DFT results

Task: estimate the BEEF-vdW on rescaled rev-vdW-DF2 geometries result for N occupying a subsurface interstitial site under ferromagnetic Co(0001) (N coverage 4.2 atoms/nm² (2 per cell), most weakly bound atom at its most stable site 2.15–4.3 Å below the surface, the rest staying adsorbed) (remark: the same calculation in rev-vdW-DF2 missed its lab check on pure metals).
Answer: energy relative to the N adatom 0.99 eV